At the r2SCAN level, Sc6Mg5Sn in Cmmm shows a maximum atomic magnetic moment μ_max of 0.32 μB, a magnetisation μ0M of 0.00 T, a magnitude of the spin polarisation of the Fermi-level density of states of 0.00 % and a min(E_non-FM) − EFM of -5 meV per magnetic atom. According to r2SCAN+rVV10, triclinic Hg8Cd7MoTe8S8 in P1, #1 has a maximum atomic magnetic moment μ_max of 1.96 μB and a magnetisation μ0M of 0.04 T. According to r2SCAN, cubic V2TcRu in Fm-3m, #225 has a maximum atomic magnetic moment μ_max of 0.48 μB, a magnetisation μ0M of 0.14 T, a magnitude of the spin polarisation of the Fermi-level density of states of 61 % and a min(E_non-FM) − EFM of 7 meV per magnetic atom. According to r2SCAN+rVV10, trigonal Ti4SnSe8 in P-3m1, #164 (remark: the magnetic order is undecided) has a maximum atomic magnetic moment μ_max of 0.21 μB, a magnetisation μ0M of 0.01 T, a magnitude of the spin polarisation of the Fermi-level density of states of 2 % and a min(E_non-FM) − EFM of -10 meV per magnetic atom. At the r2SCAN level, monoclinic Cr3Rh7 in C2/m, #12 shows a maximum atomic magnetic moment μ_max of 2.77 μB, a magnetisation μ0M of 0.00 T, a magnitude of the spin polarisation of the Fermi-level density of states of 0.00 % and a min(E_non-FM) − EFM of -77 meV per magnetic atom. According to r2SCAN+U, triclinic Fe19Si12O48 in P-1, #2 has a maximum atomic magnetic moment μ_max of 4.00 μB, a magnetisation μ0M of 0.03 T and a min(E_non-FM) − EFM of -58 meV per magnetic atom. At the r2SCAN level, monoclinic NiFeV4O12 in C2, #5 shows a maximum atomic magnetic moment μ_max of 3.45 μB, a magnetisation μ0M of 0.30 T and a min(E_non-FM) − EFM of 1 meV per magnetic atom. According to r2SCAN+U, monoclinic Ag2NiGeO4 in P2/m, #10 has a maximum atomic magnetic moment μ_max of 1.68 μB, a magnetisation μ0M of 0.00 T and a min(E_non-FM) − EFM of -6 meV per magnetic atom. At the r2SCAN+U level, orthorhombic Tb2CrSbO7 in Imma, #74 (remark: 4f moments left out; the magnetic order is undecided) shows a maximum atomic magnetic moment μ_max of 2.48 μB, a magnetisation μ0M of 0.26 T and a min(E_non-FM) − EFM of 0.0 meV per magnetic atom. At the r2SCAN level, hcp Dy in P63/mmc (remark: 4f moments left out; the magnetic order is undecided) shows a maximum atomic magnetic moment μ_max of 0.35 μB, a magnetisation μ0M of 0.22 T, a magnitude of the spin polarisation of the Fermi-level density of states of 1 % and a min(E_non-FM) − EFM of 1 meV per magnetic atom. As measured, Dy (P63/mmc) has an ordered moment of 9.5 μB (for Dy, same in ferromagnetic and helical states, neutron diffraction) and a saturation magnetisation of 3.669 T (0 K). According to r2SCAN+U, trigonal PbMnTeO6 in P312, #149 has a maximum atomic magnetic moment μ_max of 2.63 μB, a magnetisation μ0M of 0.00 T and a min(E_non-FM) − EFM of -4 meV per magnetic atom. According to r2SCAN, Ti2CuGa in P4/mmm (remark: the magnetic order is undecided) has a maximum atomic magnetic moment μ_max of 0.71 μB, a magnetisation μ0M of 0.35 T, a magnitude of the spin polarisation of the Fermi-level density of states of 13 % and a min(E_non-FM) − EFM of 2 meV per magnetic atom.